According to LAK on r2SCAN geometries, a Ga atom (bonded to 4 O; 3.34 Å from the defect) at interstitial H (charge +1; as a hydroxyl; nearest metals In at 2.5 Å, In at 2.5 Å, In at 2.6 Å, In at 3.1 Å and Ga at 3.3 Å) in non-crystalline In–Ga–Zn oxide with [In]:[Ga]:[Zn] = 3:2:1 (remark: such values missed their lab check; a learned potential made the glass) has a ⁷¹Ga quadrupolar coupling constant C_Q of 21.3 MHz.